DFT results

HfO2 (space group Pca2_1, #29), F_O–Sr_Hf pair
functional: DFT-HSE06
metastable transition level above valence band (0/-1): 0.81 eV
metastable transition level below conduction band (0/-1): 5.27 eV
metastable transition level above valence band (-1/-2): 5.92 eV
metastable transition level below conduction band (-1/-2): 0.17 eV
metastable transition level above valence band (-2/-3): 5.58 eV
metastable transition level below conduction band (-2/-3): 0.50 eV